First-principles data

- zinc-blende BAs, Ni atom occupying a B lattice site, substituted fraction x = 1/27: r2SCAN (remark: doubtful) M_tot per cell 0.185 Bohr magnetons, largest atomic spin magnetic moment 0.079 Bohr magnetons
- cassiterite (SnO2), Ag atom occupying a Sn lattice site, substituted fraction x = 1/8: revTPSS (remark: doubtful) M_tot per cell 0.500 Bohr magnetons, largest atomic spin magnetic moment 0.160 Bohr magnetons
- CaSnO3 (R-3), Cu atom occupying a Sn lattice site, substituted fraction x = 1/6: TM M_tot per cell 1 Bohr magnetons, largest atomic spin magnetic moment 0.441 Bohr magnetons
- Rb2MgCdF6 (Fm-3m), neutral Rb vacancy, 30-atom simulation cell: HSE06 M_tot per cell 1 Bohr magnetons